Computed values

## amorphous InGaZnO4 with a low mass density of 5.53 g cm⁻³, In atom (with a share of the trapped electrons; neighbours O at 2.06, 2.15 and 2.49 Å; nearest metal Zn at 2.56 Å; 1.89 Å from the defect) at an O vacancy holding one H (charge -1; as H on metal; the missing O was bonded to 1 In and 2 Zn; nearest metals Zn at 1.2 Å, In at 1.9 Å, Zn at 2.1 Å, Ga at 3.1 Å and Zn at 3.7 Å)
DFT-r2SCAN results
remark: a learned potential made the glass; metals trap two of the electrons, and in HSE06 such forms are almost never as stable as charge +1; includes a lasting rearrangement of the glass
s-electron gain inside the atomic sphere vs. the same atom with no defect: 0.24